DFT results

Task: estimate the r2SCAN+rVV10 result for Ag₄I₃Br (space group I-42m, tetragonal).
Answer: VB1–VB2 splitting 0.00 eV

Q: What does r2SCAN give for C36 Laves phase TaCo₂?
A: The logarithmic volume derivative of the magnetic moment is 3.20 and the K is 188 GPa.

Task: estimate the HSE06 result for TiNiIrGa (space group F-43m, cubic).
Answer: computed Eg (direct) 1.21 eV

Task: estimate the r2SCAN result for the Mössbauer hyperfine parameters of 99Ru in Ti₄TaRu (space group C2/m, monoclinic).
Answer: ruthenium isomer shift referenced to metallic ruthenium 0.17 mm/s, signed quadrupole coupling constant (QCC) of Ru 0.43 mm/s, Vzz at the Ru nucleus 5.58 ×10²¹ V/m² and asymmetry parameter η of the Ru EFG tensor 0.27

Task: estimate the r2SCAN+U result for TlCo2O4 (space group P2/m).
Answer: ΔHf -1.0 eV atom⁻¹

Task: estimate the r2SCAN+U result for Co₂V₃W(PO₄)₆ (space group P1, triclinic).
Answer: W local moment -0.45 μ_B

Q: What does r2SCAN+rVV10 give for SmBi3S6 (space group P21/m) (remark: 4f levels left out)?
A: The computed VBM–CBM gap is 1.5 eV.

Task: estimate the r2SCAN result for Y₂Au₂Sn (space group P4₂/mnm, tetragonal).
Answer: interband ε2 at 3 eV 13 and interband ε2 at 5 eV 5.6

Task: estimate the r2SCAN result for MgZnRhO₄ (space group Imma, orthorhombic).
Answer: plasma frequency ωp 0.34 eV, r.m.s. Fermi speed 0.73 ×10⁵ m/s, product of resistivity and mean free path 349 ×10⁻¹⁶ Ω m², lowest Drude plasma frequency 0.28 eV, Drude plasma energy (maximum over directions) 0.41 eV and ρ × λ (best axis) 245 ×10⁻¹⁶ Ω m²

Q: What does r2SCAN give for Sr₃In₂GeSi (space group Imm2, orthorhombic)?
A: The single-crystal elastic constant C44 is 22.8 GPa, the single-crystal elastic constant C55 is 27.7 GPa and the single-crystal elastic constant C66 is 30.5 GPa.

Q: What does r2SCAN give for CoIr8 (space group I4/mmm)?
A: The single-crystal elastic constant C11 is 656 GPa, the single-crystal elastic constant C12 is 158 GPa, the single-crystal elastic constant C13 is 236 GPa, the single-crystal elastic constant C33 is 579 GPa, the single-crystal elastic constant C44 is 250 GPa and the single-crystal elastic constant C66 is 167 GPa.

Task: estimate the r2SCAN result for Sr3Au2Ga4 (space group C2/m).
Answer: interband ε2 at 3 eV 3.6 and interband ε2 at 5 eV 5.1

Task: estimate the r2SCAN result for NiIr₂Pt (space group P4mm, tetragonal).
Answer: maximum spin moment within an atomic sphere 0.61 μ_B

Task: estimate the r2SCAN result for YAu₃Ga₃ (space group P2₁/m, monoclinic).
Answer: plasma frequency ωp 4.39 eV, r.m.s. Fermi speed 6.05 ×10⁵ m/s, product of resistivity and mean free path 16.9 ×10⁻¹⁶ Ω m², lowest Drude plasma frequency 3.21 eV, Drude plasma energy (maximum over directions) 5.99 eV and ρ × λ (best axis) 9.27 ×10⁻¹⁶ Ω m²

Task: estimate the r2SCAN result for MgPdAgZn (space group F-43m, cubic).
Answer: modulus of rigidity 30.3 GPa, modulus of elasticity 83.1 GPa, Poisson's ratio ν 0.37, theoretical density 8.11 g/cm3, K 108 GPa and A^U 5.9

Q: What does r2SCAN give for CrFe₁₄Ga (space group Cmmm, orthorhombic)?
A: The ΔHf is 0.0 eV atom⁻¹.